Relaxed structures from a DFT study of the reaction O-InMe2* + H2O2 → O-InMe(OMe)* + H2O (oxidant's insertion; following O-H* + InMe3 → O-InMe2* + CH4; the grafted In is bonded to one O and one OH of the surface) on α-cristobalite SiO2(101) with 4.9 single silanols per nm²

They can include metastable forms, forms that only their symmetry keeps from distorting, and reference structures, such as a clean host or a free molecule. Many lattices were held, and may come from another functional. Learned potentials proposed many of the starting structures, and made any amorphous part.

A slab (2 C, 23 H, 1 In, 66 O and 32 Si atoms), relaxed in r2SCAN+rVV10 with the first 40 atoms held:
124
Lattice="12.8567 0 0 -2.0524 12.6918 0 0 0 25" pbc="T T F"
H 7.08 2.814 6
H 3.353 5.987 6
H -0.375 9.16 6
H 8.755 12.333 6
H 1.73 0.184 6.474
H 10.859 3.357 6.474
H 7.132 6.53 6.474
H 3.405 9.703 6.474
O 5.86 1.102 7.332
O 2.133 4.275 7.332
O 11.262 7.448 7.332
O 7.535 10.621 7.332
Si 6.589 2.542 7.355
Si 2.862 5.715 7.355
Si -0.866 8.888 7.355
Si 8.264 12.061 7.355
Si 2.254 0.294 7.843
O 9.266 0.518 7.774
Si 11.383 3.467 7.843
O 5.539 3.691 7.774
Si 7.656 6.64 7.843
O 1.812 6.864 7.774
Si 3.929 9.813 7.843
O 10.942 10.037 7.774
O 0 2.816 7.898
O 9.129 5.989 7.898
O 5.402 9.162 7.898
O 1.675 12.335 7.898
Si 5.232 0.017 8.345
O 2.383 1.84 8.29
Si 1.505 3.19 8.345
O 11.512 5.013 8.29
Si 10.634 6.363 8.345
O 7.785 8.186 8.29
Si 6.907 9.536 8.345
O 4.058 11.358 8.29
O 7.806 2.577 8.414
O 4.078 5.75 8.414
O 0.351 8.923 8.414
O 9.48 12.096 8.414
Si 5.382 4.896 8.849
Si 9.101 1.718 8.851
O 10.409 2.669 8.869
O 6.683 5.852 8.866
Si 1.651 8.067 8.858
O 2.956 9.02 8.865
Si 10.777 11.238 8.855
O -0.774 12.191 8.867
O 5.23 0.631 9.846
O 1.532 3.8 9.838
O 10.659 6.999 9.827
O 6.977 10.194 9.81
O 8.852 1.147 10.343
O 10.545 10.673 10.35
O 5.211 4.336 10.353
O 1.472 7.508 10.366
O 5.466 8.507 11.143
O 9.257 5.287 11.241
Si 6.266 9.913 11.216
Si 4.557 0.396 11.298
O 0.041 2.158 11.266
Si 0.866 3.555 11.285
Si 10.003 6.727 11.27
O 1.691 11.691 11.271
O 5.232 11.114 11.519
O -0.137 4.786 11.596
O 8.953 7.91 11.609
O 3.595 1.638 11.667
Si 9.363 1.308 11.87
Si 5.684 4.568 11.884
Si 1.93 7.731 11.908
Si 11.031 10.849 11.886
O 10.831 0.668 12.02
O -0.364 10.209 12.079
O 7.149 3.948 12.152
O 3.416 7.139 12.162
O 9.486 2.859 12.301
O 5.81 6.139 12.254
Si 4.969 7.509 12.328
O 2.025 9.289 12.309
O -1.706 12.41 12.304
O 5.735 0.359 12.424
Si 12.352 1.093 12.366
O 2.012 3.562 12.422
Si 8.707 4.272 12.389
O 11.163 6.769 12.398
O 7.391 9.914 12.376
Si 1.157 10.662 12.425
Si -0.369 5.903 12.747
Si 8.715 9.051 12.736
Si 5.013 12.195 12.695
O 8.331 0.495 12.832
Si 3.384 2.781 12.807
O 4.613 3.83 12.827
O 0.894 6.91 12.847
O 9.977 10.051 12.828
O 5.266 8.279 13.749
O 12.483 1.805 13.82
O 8.955 4.97 13.844
O 1.303 11.341 13.863
H 5.062 10.386 14.014
H 6.179 8.191 14.071
O 4.749 11.309 14.077
H 9.871 4.943 14.159
O -0.715 5.162 14.159
O 8.333 8.333 14.153
O 3.313 2.186 14.299
H -0.351 4.275 14.28
H 8.698 7.454 14.311
H 0.097 1.305 14.512
H 2.716 1.453 14.517
H -0.002 11.575 14.742
H 3.558 8.543 15.395
H 1.787 8.645 15.357
In 2.75 11.147 15.432
O -0.747 11.757 15.399
O 1.404 0.515 15.476
H 5.21 1.119 15.501
C 2.691 9.044 15.822
C 5.102 0.382 16.296
H 1.553 0.645 16.422
H 6.004 0.359 16.91
H 4.261 0.679 16.926
H 2.657 8.849 16.895

A slab (2 C, 23 H, 1 In, 66 O and 32 Si atoms), relaxed in r2SCAN+rVV10 with the first 40 atoms held:
124
Lattice="12.8567 0 0 -2.0524 12.6918 0 0 0 25" pbc="T T F"
H 7.08 2.814 6
H 3.353 5.987 6
H -0.375 9.16 6
H 8.755 12.333 6
H 1.73 0.184 6.474
H 10.859 3.357 6.474
H 7.132 6.53 6.474
H 3.405 9.703 6.474
O 5.86 1.102 7.332
O 2.133 4.275 7.332
O 11.262 7.448 7.332
O 7.535 10.621 7.332
Si 6.589 2.542 7.355
Si 2.862 5.715 7.355
Si -0.866 8.888 7.355
Si 8.264 12.061 7.355
Si 2.254 0.294 7.843
O 9.266 0.518 7.774
Si 11.383 3.467 7.843
O 5.539 3.691 7.774
Si 7.656 6.64 7.843
O 1.812 6.864 7.774
Si 3.929 9.813 7.843
O 10.942 10.037 7.774
O 0 2.816 7.898
O 9.129 5.989 7.898
O 5.402 9.162 7.898
O 1.675 12.335 7.898
Si 5.232 0.017 8.345
O 2.383 1.84 8.29
Si 1.505 3.19 8.345
O 11.512 5.013 8.29
Si 10.634 6.363 8.345
O 7.785 8.186 8.29
Si 6.907 9.536 8.345
O 4.058 11.358 8.29
O 7.806 2.577 8.414
O 4.078 5.75 8.414
O 0.351 8.923 8.414
O 9.48 12.096 8.414
Si 9.101 1.72 8.846
Si 5.38 4.896 8.849
O 10.41 2.669 8.869
O 6.683 5.85 8.865
Si 1.649 8.065 8.859
O 2.955 9.017 8.866
Si 10.777 11.241 8.861
O -0.771 12.189 8.865
O 5.291 0.608 9.849
O 1.548 3.788 9.843
O 10.668 7 9.826
O 6.94 10.181 9.82
O 8.835 1.157 10.334
O 5.194 4.334 10.349
O 1.443 7.498 10.36
O 10.548 10.722 10.376
O 0.08 2.095 11.239
O 9.211 5.307 11.21
O 5.448 8.507 11.196
Si 6.247 9.916 11.244
Si 4.577 0.368 11.272
Si 0.878 3.507 11.281
Si 9.998 6.725 11.261
O 1.711 11.665 11.252
O 3.618 1.628 11.567
O -0.147 4.721 11.591
O 8.974 7.925 11.602
O 5.226 11.126 11.569
Si 9.341 1.341 11.856
Si 5.655 4.554 11.885
Si 1.896 7.705 11.905
Si 11.02 10.879 11.921
O 10.802 0.683 11.996
O 7.125 3.938 12.14
O 3.38 7.107 12.136
O -0.37 10.254 12.107
O 9.491 2.897 12.271
O 5.77 6.12 12.274
O 1.979 9.257 12.317
Si 12.309 1.116 12.379
O 2.005 3.496 12.443
Si 8.678 4.29 12.362
O 11.152 6.707 12.395
Si 4.924 7.493 12.356
O 7.396 9.91 12.383
Si 1.169 10.662 12.432
O -1.756 12.426 12.415
O 5.689 0.337 12.477
Si -0.378 5.84 12.74
Si 8.717 9.046 12.745
O 8.288 0.578 12.822
Si 3.388 2.697 12.772
O 4.597 3.779 12.819
O 0.871 6.86 12.841
Si 5.022 12.206 12.756
O 9.975 10.054 12.853
O 12.27 1.918 13.787
O 8.91 5.002 13.816
O 5.145 8.229 13.802
O 1.353 11.327 13.861
H -0.626 4.095 14.077
H 9.82 4.98 14.145
O -0.677 5.062 14.148
H 6.054 8.214 14.136
O 3.257 1.936 14.174
H 8.64 7.38 14.236
O 8.362 8.302 14.153
H 4.827 10.486 14.165
O 4.859 11.453 14.185
H 0.132 1.955 14.456
In 4.13 0.166 14.941
H -1.315 11.999 14.996
H 2.082 2.371 15.082
O 1.262 2.36 15.68
H 6.429 1.208 15.825
H -0.354 10.738 15.791
C -0.826 11.707 15.928
H 1.156 3.241 16.055
C 5.646 0.654 16.343
H 1.846 0.844 16.331
O 0.215 12.649 16.275
H -1.554 11.663 16.741
H 4.016 12.439 16.77
H 5.204 1.275 17.122

A slab (2 C, 23 H, 1 In, 66 O and 32 Si atoms), relaxed in r2SCAN+rVV10 with the first 40 atoms held:
124
Lattice="12.8567 0 0 -2.0524 12.6918 0 0 0 25" pbc="T T F"
H 7.08 2.814 6
H 3.353 5.987 6
H -0.375 9.16 6
H 8.755 12.333 6
H 1.73 0.184 6.474
H 10.859 3.357 6.474
H 7.132 6.53 6.474
H 3.405 9.703 6.474
O 5.86 1.102 7.332
O 2.133 4.275 7.332
O 11.262 7.448 7.332
O 7.535 10.621 7.332
Si 6.589 2.542 7.355
Si 2.862 5.715 7.355
Si -0.866 8.888 7.355
Si 8.264 12.061 7.355
Si 2.254 0.294 7.843
O 9.266 0.518 7.774
Si 11.383 3.467 7.843
O 5.539 3.691 7.774
Si 7.656 6.64 7.843
O 1.812 6.864 7.774
Si 3.929 9.813 7.843
O 10.942 10.037 7.774
O 0 2.816 7.898
O 9.129 5.989 7.898
O 5.402 9.162 7.898
O 1.675 12.335 7.898
Si 5.232 0.017 8.345
O 2.383 1.84 8.29
Si 1.505 3.19 8.345
O 11.512 5.013 8.29
Si 10.634 6.363 8.345
O 7.785 8.186 8.29
Si 6.907 9.536 8.345
O 4.058 11.358 8.29
O 7.806 2.577 8.414
O 4.078 5.75 8.414
O 0.351 8.923 8.414
O 9.48 12.096 8.414
Si 9.104 1.718 8.855
O 10.407 2.675 8.867
Si 5.377 4.891 8.858
O 6.681 5.846 8.867
Si 1.651 8.07 8.864
O 2.96 9.017 8.863
Si 10.778 11.238 8.853
O -0.775 12.193 8.866
O 5.285 0.651 9.822
O 1.52 3.827 9.827
O 10.645 6.997 9.828
O 6.94 10.182 9.818
O 10.554 10.67 10.348
O 8.904 1.148 10.356
O 5.175 4.324 10.361
O 1.461 7.563 10.39
Si 4.567 0.388 11.238
O 0.016 2.186 11.233
O 9.169 5.337 11.24
O 5.472 8.495 11.205
Si 6.243 9.922 11.24
O 1.727 11.67 11.185
Si 0.834 3.587 11.261
Si 9.96 6.754 11.263
O 3.555 1.618 11.514
O 5.206 11.122 11.548
O -0.157 4.82 11.59
O 8.941 7.966 11.591
Si 9.35 1.352 11.901
Si 5.611 4.521 11.91
Si 1.893 7.787 11.943
Si 11.037 10.879 11.882
O -0.351 10.271 12.098
O 10.823 0.758 12.169
O 7.092 3.942 12.175
O 3.369 7.18 12.2
O 9.449 2.917 12.29
O 5.698 6.086 12.302
O -1.714 12.449 12.26
O 5.714 0.41 12.39
Si 12.373 1.14 12.378
O 1.989 3.57 12.396
Si 8.643 4.311 12.391
O 11.112 6.775 12.399
Si 4.931 7.502 12.379
O 1.996 9.335 12.389
O 7.388 9.959 12.382
Si 1.171 10.739 12.418
Si 3.309 2.682 12.71
Si -0.406 5.93 12.746
Si 8.713 9.096 12.733
Si 4.982 12.227 12.711
O 8.295 0.542 12.83
O 4.566 3.699 12.842
O 9.981 10.089 12.829
O 0.841 6.951 12.853
O -0.237 1.837 13.835
O 8.891 5.012 13.845
O 5.243 8.24 13.807
O 1.347 11.591 13.757
H 3.081 0.863 13.933
H 4.831 10.451 14.044
O 2.995 1.829 14.067
H 6.179 8.22 14.071
O 8.336 8.369 14.147
O 4.708 11.413 14.112
H 0.675 1.787 14.159
H 9.807 4.986 14.158
O -0.75 5.179 14.153
H -0.413 4.282 14.267
H 8.714 7.496 14.307
H 5.547 1.346 15.404
In 2.378 11.607 15.541
O 3.2 9.476 15.725
C 5.447 0.655 16.242
H 2.357 9.331 16.231
H 5.192 9.673 16.186
H 6.436 0.367 16.598
C 4.304 9.197 16.599
O 1.058 10.43 16.615
H 4.468 8.12 16.65
H 4.884 1.135 17.042
H 0.705 10.78 17.435
H 4.115 9.597 17.601

A slab (2 C, 23 H, 1 In, 66 O and 32 Si atoms), relaxed in r2SCAN+rVV10 with the first 40 atoms held:
124
Lattice="12.8567 0 0 -2.0524 12.6918 0 0 0 25" pbc="T T F"
H 7.08 2.814 6
H 3.353 5.987 6
H -0.375 9.16 6
H 8.755 12.333 6
H 1.73 0.184 6.474
H 10.859 3.357 6.474
H 7.132 6.53 6.474
H 3.405 9.703 6.474
O 5.86 1.102 7.332
O 2.133 4.275 7.332
O 11.262 7.448 7.332
O 7.535 10.621 7.332
Si 6.589 2.542 7.355
Si 2.862 5.715 7.355
Si -0.866 8.888 7.355
Si 8.264 12.061 7.355
Si 2.254 0.294 7.843
O 9.266 0.518 7.774
Si 11.383 3.467 7.843
O 5.539 3.691 7.774
Si 7.656 6.64 7.843
O 1.812 6.864 7.774
Si 3.929 9.813 7.843
O 10.942 10.037 7.774
O 0 2.816 7.898
O 9.129 5.989 7.898
O 5.402 9.162 7.898
O 1.675 12.335 7.898
Si 5.232 0.017 8.345
O 2.383 1.84 8.29
Si 1.505 3.19 8.345
O 11.512 5.013 8.29
Si 10.634 6.363 8.345
O 7.785 8.186 8.29
Si 6.907 9.536 8.345
O 4.058 11.358 8.29
O 7.806 2.577 8.414
O 4.078 5.75 8.414
O 0.351 8.923 8.414
O 9.48 12.096 8.414
Si 9.1 1.718 8.849
O 10.409 2.668 8.87
Si 5.379 4.893 8.857
O 6.683 5.848 8.866
Si 1.652 8.069 8.863
O 2.958 9.018 8.863
Si 10.778 11.239 8.854
O -0.776 12.194 8.866
O 5.283 0.651 9.824
O 1.525 3.795 9.842
O 10.656 6.996 9.828
O 6.957 10.188 9.815
O 8.851 1.141 10.339
O 5.194 4.336 10.364
O 1.465 7.543 10.382
O 10.555 10.681 10.354
Si 4.57 0.389 11.245
O 9.234 5.296 11.241
O 5.498 8.475 11.173
Si 6.265 9.9 11.232
O 1.714 11.682 11.181
O 0.025 2.187 11.3
Si 0.873 3.572 11.298
Si 9.991 6.731 11.269
O 3.58 1.628 11.546
O 5.216 11.087 11.549
O -0.108 4.816 11.616
O 8.951 7.922 11.605
Si 9.347 1.31 11.867
Si 5.652 4.537 11.906
Si 1.922 7.78 11.927
Si 11.043 10.86 11.889
O 10.816 0.67 12.031
O -0.343 10.255 12.091
O 7.131 3.941 12.157
O 3.397 7.167 12.167
O 9.475 2.864 12.288
O 5.749 6.1 12.309
O 2.026 9.336 12.333
O -1.723 12.422 12.318
O 5.726 0.376 12.392
Si 12.336 1.101 12.368
O 2.028 3.55 12.428
Si 8.688 4.274 12.386
O 11.146 6.769 12.4
Si 4.954 7.502 12.363
O 7.408 9.933 12.376
Si 1.181 10.725 12.404
Si 8.725 9.062 12.737
Si 4.995 12.198 12.697
O 8.315 0.501 12.827
Si 3.37 2.695 12.753
O 4.607 3.737 12.843
Si -0.367 5.938 12.757
O 9.995 10.054 12.831
O 0.876 6.962 12.858
O 12.479 1.822 13.826
O 8.941 4.962 13.844
O 5.24 8.277 13.777
O 1.35 11.546 13.761
H 3.084 0.925 14.025
O 3.213 1.882 14.146
H 6.156 8.22 14.096
H 4.863 10.417 14.066
O 4.71 11.381 14.108
H 9.861 4.947 14.151
O -0.715 5.203 14.172
O 8.348 8.35 14.157
H -0.286 4.355 14.338
H 8.721 7.476 14.325
H 12.603 1.253 14.589
In 2.611 11.51 15.384
H 5.589 1.308 15.713
O 2.876 9.496 15.657
H 4.871 9.432 16.302
C 5.222 0.582 16.438
H 3.95 7.93 16.434
H 1.262 9.767 16.409
C 3.876 9.019 16.529
O 0.689 10.559 16.579
H 4.356 1.004 16.948
H 6.005 0.35 17.16
H 0.619 10.64 17.535
H 3.661 9.254 17.586

A slab (2 C, 23 H, 1 In, 66 O and 32 Si atoms), relaxed in r2SCAN+rVV10 with the first 40 atoms held:
124
Lattice="12.8567 0 0 -2.0524 12.6918 0 0 0 25" pbc="T T F"
H 7.08 2.814 6
H 3.353 5.987 6
H -0.375 9.16 6
H 8.755 12.333 6
H 1.73 0.184 6.474
H 10.859 3.357 6.474
H 7.132 6.53 6.474
H 3.405 9.703 6.474
O 5.86 1.102 7.332
O 2.133 4.275 7.332
O 11.262 7.448 7.332
O 7.535 10.621 7.332
Si 6.589 2.542 7.355
Si 2.862 5.715 7.355
Si -0.866 8.888 7.355
Si 8.264 12.061 7.355
Si 2.254 0.294 7.843
O 9.266 0.518 7.774
Si 11.383 3.467 7.843
O 5.539 3.691 7.774
Si 7.656 6.64 7.843
O 1.812 6.864 7.774
Si 3.929 9.813 7.843
O 10.942 10.037 7.774
O 0 2.816 7.898
O 9.129 5.989 7.898
O 5.402 9.162 7.898
O 1.675 12.335 7.898
Si 5.232 0.017 8.345
O 2.383 1.84 8.29
Si 1.505 3.19 8.345
O 11.512 5.013 8.29
Si 10.634 6.363 8.345
O 7.785 8.186 8.29
Si 6.907 9.536 8.345
O 4.058 11.358 8.29
O 7.806 2.577 8.414
O 4.078 5.75 8.414
O 0.351 8.923 8.414
O 9.48 12.096 8.414
Si 9.102 1.718 8.853
O 10.409 2.669 8.868
Si 5.381 4.895 8.851
O 6.683 5.851 8.864
Si 1.652 8.067 8.856
O 2.957 9.019 8.865
Si 10.776 11.238 8.851
O -0.776 12.191 8.868
O 5.227 0.649 9.839
O 1.524 3.8 9.837
O 10.667 7.001 9.825
O 6.982 10.184 9.813
O 8.869 1.144 10.347
O 10.543 10.655 10.339
O 5.207 4.341 10.357
O 1.466 7.508 10.362
O 9.278 5.276 11.233
O 5.496 8.487 11.161
Si 6.286 9.899 11.227
O 1.723 11.674 11.236
Si 4.569 0.391 11.296
O 0.059 2.157 11.296
Si 0.877 3.559 11.293
Si 10.014 6.72 11.267
O 5.249 11.096 11.529
O -0.13 4.784 11.613
O 8.96 7.898 11.61
O 3.588 1.607 11.702
Si 9.381 1.301 11.875
Si 5.692 4.556 11.888
Si 1.942 7.725 11.897
Si 11.052 10.823 11.865
O 10.852 0.666 12.033
O -0.337 10.191 12.04
O 7.165 3.941 12.13
O 3.424 7.12 12.13
O 9.503 2.854 12.307
O 5.813 6.122 12.283
Si 4.972 7.495 12.339
O 2.052 9.282 12.305
O -1.68 12.385 12.28
O 5.759 0.355 12.407
Si 12.38 1.069 12.373
O 2.038 3.58 12.411
Si 8.72 4.265 12.381
O 11.173 6.77 12.396
O 7.419 9.907 12.382
Si 1.182 10.653 12.393
Si 8.738 9.036 12.742
Si 5.03 12.184 12.7
O 8.35 0.484 12.832
Si 3.387 2.772 12.826
O 4.639 3.794 12.832
Si -0.358 5.911 12.754
O 0.909 6.913 12.845
O 10.009 10.032 12.827
O 8.957 4.975 13.832
O 5.217 8.272 13.766
O 1.31 11.362 13.818
O 12.551 1.718 13.854
H 4.997 10.376 14.028
H 6.115 8.183 14.123
O 4.756 11.319 14.086
H 9.866 4.932 14.167
O -0.713 5.2 14.177
O 8.381 8.323 14.166
O 3.274 2.218 14.327
H 8.709 7.424 14.294
H -0.255 4.378 14.389
H 0.186 12.152 14.386
H 0.177 1.168 14.492
H 2.645 1.518 14.576
O 1.636 0.03 15.005
H 2.408 8.732 15.097
H 5.572 1.262 15.244
In 2.714 11.387 15.468
C 2.692 9.307 15.979
C 5.31 0.653 16.109
H 3.67 8.969 16.322
O 0.085 12.267 16.292
H -0.579 11.599 16.517
H 4.485 1.134 16.632
H 6.172 0.573 16.776
H 1.963 9.121 16.771

A slab (2 C, 23 H, 1 In, 66 O and 32 Si atoms), relaxed in r2SCAN+rVV10 with the first 40 atoms held:
124
Lattice="12.8567 0 0 -2.0524 12.6918 0 0 0 25" pbc="T T F"
H 7.08 2.814 6
H 3.353 5.987 6
H -0.375 9.16 6
H 8.755 12.333 6
H 1.73 0.184 6.474
H 10.859 3.357 6.474
H 7.132 6.53 6.474
H 3.405 9.703 6.474
O 5.86 1.102 7.332
O 2.133 4.275 7.332
O 11.262 7.448 7.332
O 7.535 10.621 7.332
Si 6.589 2.542 7.355
Si 2.862 5.715 7.355
Si -0.866 8.888 7.355
Si 8.264 12.061 7.355
Si 2.254 0.294 7.843
O 9.266 0.518 7.774
Si 11.383 3.467 7.843
O 5.539 3.691 7.774
Si 7.656 6.64 7.843
O 1.812 6.864 7.774
Si 3.929 9.813 7.843
O 10.942 10.037 7.774
O 0 2.816 7.898
O 9.129 5.989 7.898
O 5.402 9.162 7.898
O 1.675 12.335 7.898
Si 5.232 0.017 8.345
O 2.383 1.84 8.29
Si 1.505 3.19 8.345
O 11.512 5.013 8.29
Si 10.634 6.363 8.345
O 7.785 8.186 8.29
Si 6.907 9.536 8.345
O 4.058 11.358 8.29
O 7.806 2.577 8.414
O 4.078 5.75 8.414
O 0.351 8.923 8.414
O 9.48 12.096 8.414
Si 9.1 1.717 8.852
O 10.408 2.668 8.868
Si 5.379 4.894 8.854
O 6.682 5.849 8.866
Si 1.651 8.07 8.863
O 2.96 9.016 8.864
Si 10.777 11.24 8.857
O -0.773 12.191 8.866
O 5.297 0.64 9.828
O 1.528 3.789 9.845
O 10.653 6.995 9.829
O 6.956 10.18 9.817
O 8.846 1.144 10.342
O 5.189 4.342 10.362
O 1.458 7.553 10.385
O 10.544 10.699 10.362
Si 4.578 0.371 11.24
O 9.225 5.292 11.236
O 5.48 8.479 11.182
Si 6.259 9.899 11.233
O 1.722 11.662 11.18
O 0.027 2.15 11.274
Si 0.858 3.541 11.291
Si 9.987 6.724 11.269
O 3.59 1.615 11.525
O 5.215 11.093 11.541
O -0.122 4.786 11.61
O 8.948 7.917 11.607
Si 9.343 1.311 11.873
Si 5.645 4.542 11.904
Si 1.897 7.773 11.934
Si 11.022 10.871 11.902
O 10.811 0.675 12.032
O -0.36 10.263 12.089
O 7.122 3.948 12.157
O 3.38 7.176 12.181
O 9.462 2.866 12.295
O 5.729 6.103 12.318
O 5.715 0.359 12.407
Si 12.325 1.111 12.397
O 2.013 3.519 12.43
Si 8.681 4.276 12.388
O 11.145 6.751 12.397
Si 4.938 7.506 12.371
O 1.989 9.325 12.378
O 7.396 9.922 12.381
Si 1.161 10.729 12.409
O -1.734 12.423 12.364
Si 3.368 2.685 12.721
Si 8.714 9.051 12.743
Si 4.993 12.19 12.704
O 8.305 0.5 12.827
O 4.595 3.732 12.829
Si -0.38 5.9 12.759
O 9.983 10.046 12.835
O 0.862 6.932 12.857
O 12.437 1.851 13.832
O 8.925 4.978 13.84
O 5.221 8.282 13.79
O 1.328 11.566 13.766
H 3.382 0.875 13.969
O 3.21 1.829 14.102
H 6.132 8.205 14.119
H 4.982 10.406 14.059
O 4.712 11.342 14.099
H 9.834 4.938 14.174
O -0.72 5.151 14.165
O 8.332 8.334 14.157
H -0.421 4.236 14.258
H 8.702 7.458 14.325
H 0.058 1.391 14.562
H -0.134 12.071 14.868
H 2.108 8.738 15.064
H 5.525 1.243 15.392
H 1.983 1.455 15.425
In 2.654 11.352 15.463
O 1.217 0.945 15.768
O -0.304 12.286 15.812
C 2.579 9.262 15.897
H 3.583 8.861 16.045
C 5.18 0.604 16.206
H 4.308 1.063 16.671
H 1.995 9.092 16.803
H 5.975 0.51 16.948

A slab (2 C, 23 H, 1 In, 66 O and 32 Si atoms), relaxed in r2SCAN+rVV10 with the first 40 atoms held:
124
Lattice="12.8567 0 0 -2.0524 12.6918 0 0 0 25" pbc="T T F"
H 7.08 2.814 6
H 3.353 5.987 6
H -0.375 9.16 6
H 8.755 12.333 6
H 1.73 0.184 6.474
H 10.859 3.357 6.474
H 7.132 6.53 6.474
H 3.405 9.703 6.474
O 5.86 1.102 7.332
O 2.133 4.275 7.332
O 11.262 7.448 7.332
O 7.535 10.621 7.332
Si 6.589 2.542 7.355
Si 2.862 5.715 7.355
Si -0.866 8.888 7.355
Si 8.264 12.061 7.355
Si 2.254 0.294 7.843
O 9.266 0.518 7.774
Si 11.383 3.467 7.843
O 5.539 3.691 7.774
Si 7.656 6.64 7.843
O 1.812 6.864 7.774
Si 3.929 9.813 7.843
O 10.942 10.037 7.774
O 0 2.816 7.898
O 9.129 5.989 7.898
O 5.402 9.162 7.898
O 1.675 12.335 7.898
Si 5.232 0.017 8.345
O 2.383 1.84 8.29
Si 1.505 3.19 8.345
O 11.512 5.013 8.29
Si 10.634 6.363 8.345
O 7.785 8.186 8.29
Si 6.907 9.536 8.345
O 4.058 11.358 8.29
O 7.806 2.577 8.414
O 4.078 5.75 8.414
O 0.351 8.923 8.414
O 9.48 12.096 8.414
Si 9.1 1.717 8.852
O 10.408 2.668 8.868
Si 5.379 4.894 8.854
O 6.682 5.848 8.866
Si 1.651 8.07 8.862
O 2.959 9.017 8.864
Si 10.777 11.24 8.857
O -0.773 12.191 8.866
O 5.296 0.64 9.828
O 1.527 3.789 9.845
O 10.653 6.995 9.829
O 6.955 10.181 9.817
O 8.848 1.144 10.342
O 5.189 4.343 10.362
O 1.457 7.551 10.384
O 10.546 10.698 10.361
Si 4.577 0.371 11.241
O 9.226 5.292 11.237
O 5.481 8.478 11.182
Si 6.259 9.899 11.233
O 1.722 11.663 11.182
O 0.027 2.152 11.277
Si 0.858 3.544 11.291
Si 9.987 6.725 11.269
O 3.589 1.616 11.526
O 5.214 11.092 11.543
O -0.123 4.787 11.611
O 8.948 7.917 11.608
Si 9.345 1.311 11.873
Si 5.646 4.542 11.905
Si 1.897 7.771 11.933
Si 11.023 10.87 11.901
O 10.813 0.675 12.034
O -0.359 10.262 12.091
O 7.123 3.948 12.156
O 3.38 7.174 12.179
O 9.463 2.866 12.295
O 5.729 6.103 12.32
O 5.714 0.361 12.407
Si 12.327 1.11 12.398
O 2.014 3.524 12.429
Si 8.681 4.276 12.388
O 11.145 6.753 12.398
Si 4.938 7.506 12.371
O 1.991 9.323 12.376
O 7.396 9.923 12.381
Si 1.163 10.727 12.41
O -1.733 12.422 12.361
Si 3.367 2.687 12.72
Si 8.714 9.052 12.743
Si 4.993 12.192 12.704
O 8.305 0.501 12.826
O 4.597 3.731 12.83
Si -0.381 5.902 12.76
O 9.983 10.046 12.835
O 0.863 6.933 12.857
O 12.442 1.846 13.835
O 8.926 4.975 13.841
O 5.215 8.284 13.789
O 1.33 11.56 13.768
H 3.376 0.876 13.968
O 3.204 1.831 14.101
H 6.124 8.206 14.123
H 4.978 10.407 14.058
O 4.714 11.345 14.1
H 9.835 4.936 14.175
O -0.721 5.155 14.167
O 8.332 8.337 14.158
H -0.413 4.244 14.267
H 8.707 7.466 14.332
H 0.058 1.379 14.564
H -0.118 12.057 14.871
H 2.362 8.718 15.001
H 5.443 1.284 15.379
H 1.982 1.442 15.436
In 2.663 11.361 15.464
O 1.219 0.924 15.773
O -0.289 12.27 15.815
C 2.606 9.273 15.907
C 5.178 0.617 16.2
H 3.57 8.93 16.286
H 4.321 1.033 16.731
H 1.841 9.08 16.661
H 6.022 0.543 16.889
